Calculated properties

Within TASK on r2SCAN geometries, heavily Ga-doped 4H-SiC (P6_3mc) with 2.08% substitution on the Si sublattice (1.0×10²¹ cm⁻³) (dopants: neutral and periodic, site: hexagonal, neighbors: 4 C, lattice: undoped r2SCAN, site symmetry: 3m, SOC: off) (remark: not checked against measurements; another form is close in energy, and other methods may prefer it) is found to have a free-hole count per dopant of 1.

2H-phase MoSe2 (P63/mmc) with 2.08% P-for-Se substitution (dopant concentration 6.7×10²⁰ cm⁻³) (layered bulk, neutral dopants in a periodic supercell, undoped r2SCAN+rVV10 lattice parameters, without SOC) was studied in TASK on r2SCAN+rVV10 geometries (remark: not checked against measurements), where its free-hole count per dopant equals 1.

V-substituted 2H-WS2 (P63/mmc, 12.5% of the W sublattice, 2.3×10²¹ dopants/cm³) (layered bulk, neutral dopants in a periodic supercell, undoped r2SCAN+rVV10 lattice parameters, without SOC) was studied in LAK on r2SCAN+rVV10 geometries (remark: not checked against measurements), where its free-hole count per dopant equals 1.

Within LAK on r2SCAN geometries, Zn-substituted InAs (F-43m, In-site dopant fraction 6.25%, dopant concentration 1.1×10²¹ cm⁻³) (ordered neutral dopants, r2SCAN+rVV10 lattice parameters of the pristine host, spin-orbit coupling neglected) (remark: not checked against measurements) is found to have a free-hole count per dopant of 1.

the Fd-3m germanium host with boron impurities at 3.12% occupancy of the Ge site (1.4×10²¹ cm⁻³) (neutral dopants in a periodic supercell, undoped r2SCAN lattice parameters, without SOC, CBM taken at L) was studied in LAK on r2SCAN geometries (remark: not checked against measurements), where its free-hole count per dopant equals 1.

Within TASK on r2SCAN geometries, Ga-doped Si3Ge (P-4m2, 1.5×10²¹ cm⁻³, 4.17% of Si sites substituted) (ordered alloy, periodic array of neutral dopants, site beside 2 Si and 2 Ge, at the undoped r2SCAN lattice, site symmetry mm2, no spin-orbit coupling) (remark: not checked against measurements; another form is close in energy, and other methods may prefer it) is found to have a free-hole count per dopant of 1.

Within LAK on r2SCAN geometries, SiGe (F-43m) with Ga on 1.56% of the Si sites (3.7×10²⁰ cm⁻³) (ordered alloy, periodic array of neutral dopants, at the undoped r2SCAN lattice, no spin-orbit coupling) (remark: not checked against measurements) is found to have a free-hole count per dopant of 1.

4H-SiC (P63mc) doped with 3.8×10²⁰ cm⁻³ Ga (0.781% of the Si sublattice) (dopants: neutral and periodic, site: hexagonal, neighbors: 4 C, lattice: undoped r2SCAN, site symmetry: 3m, SOC: off) was studied in r2SCAN meta-GGA (remark: not checked against measurements; another form is close in energy, and other methods may prefer it; one dopant per cell can't show mixed charge states), where its free-hole count per dopant equals 1.

Within LAK on r2SCAN geometries, Ge (Fd-3m) with Al on 0.781% of the Ge sites (3.4×10²⁰ cm⁻³) (periodic array of neutral dopants, at the undoped r2SCAN lattice, no spin-orbit coupling, conduction band edge taken at L) (remark: not checked against measurements) is found to have a free-hole count per dopant of 1.

Within TASK on r2SCAN geometries, diamond-structure Ge (Fd-3m) in which Al replaces 1.56% of the atoms (N_Al = 6.8×10²⁰ cm⁻³) (neutral dopants in a periodic supercell, undoped r2SCAN lattice parameters, without SOC, CBM taken at L) (remark: not checked against measurements) is found to have a free-hole count per dopant of 1.

Within TASK on r2SCAN geometries, the Fd-3m silicon host with boron impurities at 3.12% occupancy of the Si site (1.5×10²¹ cm⁻³) (neutral dopants arranged periodically, fixed undoped r2SCAN cell, without spin-orbit interaction) (remark: not checked against measurements) is found to have a free-hole count per dopant of 1.

Within TASK on r2SCAN geometries, Al-doped 3C-SiC (F-43m, 7.6×10²⁰ cm⁻³, 1.56% of Si sites substituted) (neutral dopants arranged periodically, fixed undoped r2SCAN cell, without spin-orbit interaction) (remark: not checked against measurements) is found to have a free-hole count per dopant of 1.